[DFT (r2SCAN)] ScZnGaO4 (space group Imma): minimum optical phonon frequency ω_min at the Γ point (imaginary modes negative) = 115.2 cm⁻¹, average κL at 300 K = 13.76 W/(m·K), average κL at 300 K (isotopically pure) = 13.89 W/(m·K)
[r2SCAN+D3(BJ)-ATM] TaScO4 (space group I4_1/a): minimum optical phonon frequency ω_min at the Γ point (imaginary modes negative) = 79.12 cm⁻¹, average ε∞ = 4.925, isotropically averaged refractive index n(λ → ∞) = 2.219, birefringence (ne − no) = -0.104
[DFT (r2SCAN)] GeSb2Se2Te2 (space group R-3m), +1% biaxial strain parallel to (10-10): minimum optical phonon frequency ω_min at the Γ point (imaginary modes negative) = -63.19 cm⁻¹
[hybrid DFT (HSE06)] Cu2RuSc2 (space group I4/mmm): minimum optical phonon frequency ω_min at the Γ point (imaginary modes negative) = 124.9 cm⁻¹
[HSE06+D3(BJ)] Mo2S2SeTe (space group Cm), +2% biaxial strain parallel to (100): minimum optical phonon frequency ω_min at the Γ point (imaginary modes negative) = 110.8 cm⁻¹
[PET-MAD-S 1.6+D3(BJ) (machine-learned potential)] MgBi2Te4 (space group R-3m): minimum optical phonon frequency ω_min at the Γ point (imaginary modes negative) = 29.31 cm⁻¹
[DFT (PBEsol)] Pb3Mg2S5 (space group R-3m), uniaxial ε_[1-100] = +2%, ε⊥ = 0: minimum optical phonon frequency ω_min at the Γ point (imaginary modes negative) = 37.05 cm⁻¹
[hybrid DFT (HSE06)] Bi2Mn (space group Pnnm) (remark: not the ground state; doubtful: it relaxed to a cell whose proportions differ from the given one's by over 8%): minimum optical phonon frequency ω_min at the Γ point (imaginary modes negative) = 19.85 cm⁻¹
[PET-OMAD-S (machine-learned potential)] NiCuAg8 (space group Cmmm): minimum optical phonon frequency ω_min at the Γ point (imaginary modes negative) = 74.93 cm⁻¹
[DFT (r2SCAN)] gamma-TaNO, -2.4% biaxial strain parallel to (001): minimum optical phonon frequency ω_min at the Γ point (imaginary modes negative) = 83.21 cm⁻¹, average ε∞ = 6.644, isotropically averaged refractive index n(λ → ∞) = 2.578
[HISS+SOC] ZnFr4P2 (space group R-3m): minimum optical phonon frequency ω_min at the Γ point (imaginary modes negative) = 27.26 cm⁻¹
[MACE-MPA-0 (machine-learned potential)] CoFe2 (space group I4/mmm), under an applied pressure of 16 GPa: minimum optical phonon frequency ω_min at the Γ point (imaginary modes negative) = 220.3 cm⁻¹